Calculated properties

According to r2SCAN, NdCuGe [P6₃/mmc, No. 194] has a ΔE_f of -0.7 eV per atom.
At the PBEsol level, Re₂BC [P-3m1, No. 164] shows an average volume per atom of 10 A^3/atom.
According to DD-RSH-CAM, Si₂P₂H₇ [P-1, No. 2] has a computed lowest direct band-to-band transition energy minus band gap in DD-RSH-CAM of 0.37 eV.
Experimentally, Er2S3 (monoclinic, P21/m) has a density of 6.21 g/cm³ (theoretical density). At the r2SCAN level, erbium(III) sulfide [Pnma, No. 62] shows a density of 6.86 g/cm³ and an E_compound − E_competing phases of 22 meV atom⁻¹.
At the r2SCAN level, the (11-4) surface of Ir2Ga [Pm] shows a surface energy σ of 1.8 J/m2.
At the HSE06 level, gallium molybdate [Pbcn, No. 60] shows an average volume per atom of 16 A^3/atom.
According to r2SCAN, Zr₆Ge₂Si₉P [P-1, No. 2] has a shear modulus G of 82 GPa and a tensile modulus of 202 GPa.
At the r2SCAN level, Nb₂CoAl₃ [Pmna, No. 53] shows an average volume per atom of 15 A^3/atom.
At the the study of adsorption in HSE06 (starting from r²SCAN's structures) level, a CaNdAlO₄(010) slab [Cmmm, No. 65] shows a HSE06 adsorption energy of OH of 1.53 eV.
According to HSE06, La₈Pd₉Se₁₂ [I-42d, No. 122] has a computed band gap of 2.0 eV.
At the a learned potential, on slabs that it relaxed and DFT didn't level, GaGe₃ [I-42d, No. 122] (face: (0 0 1)) shows an area-weighted surface energy of the Wulff shape (MLIP-relaxed slabs, no DFT relaxation) of 0.68 J/m2, an area fraction of the dominant facet family in the Wulff shape (MLIP-relaxed slabs, no DFT relaxation) of 86 %, a Wulff shape flatness (MLIP-relaxed slabs, no DFT relaxation) of 1.02, a Wulff shape elongation (MLIP-relaxed slabs, no DFT relaxation) of 1, a Wulff shape sphericity (MLIP-relaxed slabs, no DFT relaxation) of 0.89 and a proportion of the equilibrium habit covered by {001} faces, based on MLP-relaxed slabs without DFT re-relaxation of 5 %.
According to r²SCAN+rVV10, Cs₃Ga₂AsSe₃ [Pnma, No. 62] has a magnetization M of 0.0 μ_B/atom.
At the r²SCAN+rVV10 level, Hf₅Sn₇O₂₄ [Pmmm, No. 47] shows a density of 7.95 g/cm³, an E_compound − E_competing phases of 27 meV atom⁻¹ and a cohesive energy per atom of 6.22 eV per atom.
At the HSE06 level, BaBe₂As₂ [I4/mcm, No. 140] shows a computed minimum vertical gap between the valence and conduction bands of 1.81 eV and a computed band gap in the presence of spin-orbit coupling of 1.46 eV.
At the a fit to the RPA's screening (on r²SCAN's bands) level, InAl₂P₃ [Cc, No. 9] shows a screening parameter μ of 1.21 Å⁻¹.
According to r2SCAN, a La₂Ir₃Al₉(110) slab [Cmcm, No. 63] has a surface energy σ of 1.6 J/m2.
According to r2SCAN, a Pt₃InGa₅(010) slab [Imm2, No. 44] has a surface energy σ of 1.0 J/m2.
At the r²SCAN+U level, BCAO [R-3, No. 148] shows a ΔE_f of -1.9 eV per atom.
According to r2SCAN, Pb₄Re₆O₁₉ [I23, No. 197] has a density of 9.43 g/cm³, an E_compound − E_competing phases of -12 meV atom⁻¹, a cohesive energy per atom of 5.38 eV per atom and an electronic density of states at the Fermi level N(E_F) of 0.31 per eV per atom.
According to r2SCAN, Ca₁₆Hf₁₅TeO₄₈ [P1, No. 1] has a shear modulus G of 91 GPa and a tensile modulus of 230 GPa.
According to r2SCAN, Ti₂PSe₂ [P-3m1, No. 164] has an average volume per atom of 20 A^3/atom.
At the PBEsol level, 2H-silver aluminate shows a K_0 of 171 GPa.
At the r²SCAN+rVV10 level, Ca₃GeSe₂S₂ [Cm, No. 8] shows a computed band gap of 1.2 eV.
At the r²SCAN+rVV10 level, NaMgAl₁₃Te₂₀ [P1, No. 1] shows a density of 4.38 g/cm³, an E_compound − E_competing phases of 9 meV atom⁻¹ and a cohesive energy per atom of 3.49 eV per atom.